DFT results

| Crystal | Case | Theory | Remark | Average initial-state O 1s core-level binding energy shift relative to the same atoms in the defect-free structure [eV] |
|---|---|---|---|---|
| amorphous form of InGaZnO<sub>4</sub> | 15 O atoms (those within 4 Å of the defect) at an O vacancy holding one H (charge +1; as H on metal; the missing O was bonded to 2 Ga and 1 Zn; nearest metals Zn at 2.2 Å, Ga at 2.2 Å, Ga at 2.4 Å, Zn at 2.8 Å and Ga at 3.2 Å) | r2SCAN | not checked against measurements; a learned potential made the glass; without the cell's charged background, about 0.2 eV higher per unit of positive charge | 0.14 |